Simulation summary

substitutional Zn at a site 1.8 Å below the Cu(100) surface was studied in RPBE on rescaled rev-vdW-DF2 geometries (remark: the same calculation in rev-vdW-DF2 missed its lab check on pure metals), where its substitution energy (Zn taken from solid Zn, Cu returned to solid Cu) equals -0.19 eV and its segregation energy (from the like site 5.4 Å deep, negative if this site is favored) equals 0.04 eV.

O_i in a-In-Ga-Zn-O (In:Ga:Zn = 1:4:1) (where, in charge state 0, a peroxide bond joins an O lying 1.92 and 1.95 Å from two Ga atoms to an O lying 2.03 Å from Ga and 2.06 Å from Zn) was studied in HSE06 (remark: a learned potential made the glass; not checked against measurements, and a related check on crystals missed; a single hole may be bound too weakly; one site in one model; includes a lasting rearrangement of the glass), where its effective correlation energy U equals -0.82 eV.

Within r2SCAN+rVV10 on r2SCAN geometries, one impact of a neutral 25 eV Ar atom on bare (110) face of Mo (impact along the surface normal, target point offset 0.1 Å from the highest Mo, initial lateral distances 0.10 Å to top Mo and 1.47 Å to subsurface Mo (2.1 Å deep), substrate temperature 0 K, at the time of maximum force on the incident particle) (remark: not checked against measurements; one trajectory, not a mean) is found to have a potential energy (relative to the slab at rest and the projectile far away) of 18.57 eV.

An In atom (bonded to 6 O; 3.74 Å from the defect) at interstitial H (charge +1; as a hydroxyl; nearest metals Zn at 2.4 Å, Zn at 2.5 Å, Zn at 2.5 Å, Zn at 2.7 Å and In at 3.2 Å) in amorphous multicomponent oxide with In, Ga and Zn cations in a mole ratio of 1:1:4 was studied in r2SCAN (remark: such values missed their lab check, which had only other elements; a learned potential made the glass), where its quadrupole coupling C_Q of ¹¹⁵In equals 43 MHz and its field-gradient asymmetry η equals 0.63.